Calculated properties

- Ga₂PCl in P-6m2, No. 187: rev-vdW-DF2 computed min. direct gap 0.773 eV
- Pb4HfZrSn2O12 in Amm2, +0.5% biaxial strain in the (100) plane: DFT-PBEsol computed min. direct gap 2.362 eV
- ZnCdMgO₃ in P2₁, No. 4: HSE06@PBE computed min. direct gap 2.432 eV
- AlLu₄LiSe₈ in F-43m, No. 216: DFT-PBEsol computed min. direct gap 0.525 eV
- BaSr2Ti3O9 in P4/mmm: DFT-PBE computed min. direct gap 2.064 eV
- AlSb in F-43m: DFT (LDA) computed min. direct gap 1.518 eV [experiment: smallest direct gap = 2.39 eV (zincblende, at zone centre, extrapolated to 0 K)]
- IF3 in Cmc21, +4.5% shear strain between [001] and [010]: HSE06@PBE computed min. direct gap 3.285 eV
- NaAuClI in Pmm2: GW (G0W0 from PBE) computed min. direct gap 2.327 eV
- wurtzite CdS, biaxially strained by -2.4% in the (0001) plane: GLLB-SC computed min. direct gap 2.253 eV [experiment: unstrained CdS (hexagonal, P63mc): band gap = 2.42 eV]
- Zr₂HfO₆ in I4/mmm, No. 139, at 3 gigapascals: HSE06@PBE computed min. direct gap 5.530 eV
- SnCdO₂ in P2₁/m, No. 11: DFT (LDA) computed min. direct gap 1.076 eV
- ordered Sn₀.₅Ge₀.₅Se₂ in P2/m, No. 10: SCAN (remark: doubtful: the gap is so narrow that the bands may be crossed or inverted) computed min. direct gap 0.321 eV
- GaInPAs in Cm, No. 8, under uniaxial strain of -0.75% in the [010] direction: PBE0@PBE computed min. direct gap 1.763 eV
- Ca3SiTe in P3m1, on the lattice of Ca3SiSe: DFT-PBEsol computed min. direct gap 0.619 eV
- ordered Zr₀.₈Hf₀.₂O₂ in Immm, No. 71: optB88-vdW computed min. direct gap 3.511 eV
- LiBSe₂ in P3m1, No. 156, biaxially strained by -1.5% in the (0001) plane: r2SCAN0 (remark: doubtful: the step to a band edge, which was taken from another method's bands, may not hold here) computed min. direct gap 1.848 eV